Calculated properties

A Ga atom (neighbours O at 1.80, 1.82, 1.84 and 1.93 Å; nearest metal In at 2.98 Å; 2.61 Å from the defect) at interstitial H (charge 0; as H on metal; nearest metals Zn at 1.8 Å, Ga at 2.1 Å, Ga at 2.4 Å, Ga at 2.6 Å and Ga at 3.3 Å) in melt-quenched amorphous InGaZnO4 (quench rate 3 K/ps) was studied in HSE06 on r²SCAN geometries (remark: a learned potential made the glass; the structure isn't a minimum in HSE06; this form is never the stable one in HSE06), where its integrated s spin density within the atom's PAW sphere equals -0.001 electrons, its p spin population ρ_p inside the atom's PAW sphere equals -0.002 electrons and its atomic d spin population ρ_d within the PAW radius equals 0.000 electrons.